{"formula": "Er2Mn2O7", "sg": "Fd-3m", "xc": "HSE", "electronic dielectric constant": 6.12, "refractive index": 2.47, "refractive index anisotropy (Δn)": 0.000, "below-bandgap Fresnel reflectance": 0.180, "electronic polarizability volume [Å³ per formula unit]": 18.0}